Computed values

With optB88-vdW//r2SCAN+rVV10, we obtain for the reaction BuSH → SH* + C4H9* (BuSH = butanethiol) on pristine Cu(110) (1.08 nm² supercell) (remark: not checked against measurements) a ΔE_rxn (separated reactants → adsorbed products) of -1.65 eV.
With optB88-vdW//rev-vdW-DF2, we obtain for the reaction Ru(CH2CHCHCH2)(PhEt)* → Ru(CH2CHCHCH)(PhEt)* + H* on Ru(10-11) (PhEt: ethylbenzene) (remark: this method puts whole depositions too far uphill) a reaction energy with each species adsorbed separately of -0.01 eV.
Calculations on the reaction Cl* + H* → HCl(g) (recombinative desorption) with one atom from each of two neighbouring top atoms that aren't dimerised (GeH-Cl and GeH-H) on otherwise H-covered Ge(001)-2×1 under +1.5% in-plane strain (2.64 nm² surface cell) with HSE06-D3(BJ)//r2SCAN+rVV10 with a ωB97M-V cluster correction (remark: not checked against measurements) yield a reaction energy with products at infinite separation of 0.62 eV, a surface reaction energy excluding product desorption of 0.47 eV and an energy of desorption of the gaseous product of 0.16 eV.
With r2SCAN+rVV10//rev-vdW-DF2, we obtain for the reaction Ti(CH3CH(CH3)O)4* → Ti(CH3CH(CH3)O)3* + CH3CH(CH3)O* on Si-terminated C54-TiSi2(111) (remark: this method puts whole depositions too far uphill) a reaction energy with each species adsorbed separately of -0.09 eV.